crystal  case  method  remark  N(2p) character of the attached electron's orbital at the anion's equilibrium geometry [%]  As(4p) character of the attached electron's orbital at the anion's equilibrium geometry [%]  H(1s) character of the attached electron's orbital at the anion's equilibrium geometry [%]
gaseous AsH2(NEt2)  name: (diethylamino)arsine  ωB97M-V//ωB97X-D3(BJ)  the ion is at best metastable  50  32  10